[PBEsol] MgNi4S6 (R-3, No. 148), -1% [0001] uniaxial strain: density of states N(E) averaged over approximately EF ± 0.4 eV = 0.583 states/eV per atom, E_strained − E_unstrained = 0.517 meV/atom, stress along the uniaxial loading direction (positive for tension) = -1.101 GPa